First-principles data

ordered In0.5Ga0.25Al0.25As (Pmm2, #25), +1.5% biaxial strain in the (100) plane; PET-OMat-S (machine-learned potential); energy relative to the unstrained cell 4.167 meV/atom; mean in-plane stress, positive in tension 1.651 GPa
Pb3SSe2 (P-3m1, #164); DFT-PBE; lattice constant a 4.346 Å; lattice constant c 10.65 Å; density 7.732 g/cm³; mean distance to the nearest neighbour 3.061 Å
Sn3Ge5 (Pmm2); PET-OMat-S (machine-learned potential); energy of formation 0.1 eV/atom
Li2MgZrO4 (I-4m2, #119), +1.6% uniaxial strain along [001], other dimensions held; DFT-r2SCAN; lowest optical phonon at the zone centre (negative if imaginary) -107.2 cm⁻¹; mean electronic relative permittivity 3.702; long-wavelength refractive index (mean over directions) 1.924; birefringence (extraordinary less ordinary index) 0.035
ordered Sn0.5Si0.5C (P-4m2, #115), -3% biaxial strain in the (110) plane; GW (G0W0 from PBE); computed band gap 1.4 eV
LaRhSi3 (I4mm, #107); PW91; energy of formation -0.8 eV/atom
TaVS5 (Pm, #6); DFT (LDA); density of states within about 0.2 eV of the Fermi level 0.666 states/eV per atom; largest spin moment on one atom 0.000 μB
L10 PtZn (P4/mmm, #123), +1% biaxial strain in the (001) plane; SevenNet-l3i5 (machine-learned potential); energy relative to the unstrained cell 1.691 meV/atom; mean in-plane stress, positive in tension 1.815 GPa